{"compound": "RuIr(112̄0)", "space_group": "P6̄m2", "system": "5.4 Å film", "method": "PBE", "workfunction [eV]": 4.78}
{"compound": "MnSiSb2", "space_group": "P3m1", "method": "MACE-MPA-0 (machine-learned potential)", "remark": "doubtful: it relaxed to a cell whose proportions differ from the given one's by over 8%", "lowest q = 0 optical phonon frequency ν_opt (minus sign if imaginary) [cm⁻¹]": 41.85}
{"compound": "ScInAl₂O₆", "space_group": "R3", "system": "neutral Al(Sc) defect, 40-atom cell, from the pure elements", "method": "r²SCAN", "E_f [eV]": 1.82}
{"compound": "NaNdS₂", "space_group": "R3̄m", "method": "HSE06", "largest on-site spin moment [Bohr magnetons]": 2.982}
{"compound": "Ti2Pt2GeSi", "space_group": "R3m", "system": "(11-20) surface, 8.3 Å film", "method": "r²SCAN", "valence band maximum below the vacuum level [eV]": 4.32}
{"compound": "C49 TiSi2", "space_group": "Cmcm", "system": "(001) surface, 7.1 Å film", "method": "PBEsol", "density of states N(E) averaged over approximately E_F ± 0.2 eV [states/eV per atom]": 0.458}
{"compound": "ordered In₀.₅Ga₀.₅Se", "space_group": "R3m", "system": "isolated sheet, 3 layers", "method": "TPSS", "remark": "doubtful", "electron affinity (EA) [eV]": 4.80}
{"compound": "ordered GaSe₀.₅S₀.₅", "space_group": "R3m", "system": "isolated sheet, 3 layers", "method": "RPBE+D3(BJ)", "remark": "doubtful", "valence band maximum below the vacuum level [eV]": 5.73}